First-principles data

PBEsol ΔSCF on r²SCAN+rVV10 geometries gives a surface Ta atom (bonded to 5 N, and to Xe of the adsorbate; 0.7 Å below the adsorbate-free surface's top heavy atom) beside reacted XeF2 (split into Xe (on Ta) and 2 × F (on Ta)) on clean (100) facet of the cubic polymorph of TaN (distorted structure) (coverage = 0.65/nm2) (remark: its lab check passed, but had no case like this; the thin slab distorts; the surface is metastable, as it has a lower form; the slab is probably too thin, so it may be 0.4 eV off; other products may be lower) a core-level Ta 4f7/2 binding-energy shift (relative to the substrate's own line) of -0.07 eV.
PBEsol ΔSCF on r²SCAN+rVV10 geometries predicts that a Ta atom (in C10H31N5Ta; bonded to 5 N, and to O of the surface) of reacted Ta(NMe2)5 (turned into C10H31N5Ta (with H from the slab, on O)) on OH-terminated amorphous SiO<sub>2</sub> (4.1 OH nm⁻²) (coverage = 0.69/nm2) (remark: not checked against measurements; one small patch, and a learned potential made the glass; the surface is metastable, as it has a lower form; other products may be lower; less sure for a transition metal in a compound) has a core-level Ta 4f7/2 binding-energy shift (relative to Ta bonded to 5 N in gaseous Ta(NMe2)5) of 0.52 eV.
r²SCAN ΔSCF on r²SCAN+rVV10 geometries gives a Ta atom (in C8H24N4Ta; bonded to 4 N, and to O of the surface) of the adsorbed product of the step O-H* + Ta(NMe2)5 → O-Ta(NMe2)4* + HNMe2 on hydroxylated alpha-phase Al<sub>2</sub>O<sub>3</sub> (0001) with 15.3 × 10¹⁴ bridging OH groups per cm² (coverage = 0.73/nm2) (remark: not checked against measurements; the product may have lower forms; less sure for a transition metal in a compound) a core-level Ta 4f7/2 binding-energy shift (relative to Ta bonded to 5 N in gaseous Ta(NMe2)5) of -0.45 eV, an initial-state part of the Ta 4f7/2 shift (relative to Ta bonded to 5 N in gaseous Ta(NMe2)5) of 0.15 eV and a final-state (screening) part of the Ta 4f7/2 shift (relative to Ta bonded to 5 N in gaseous Ta(NMe2)5) of -0.60 eV.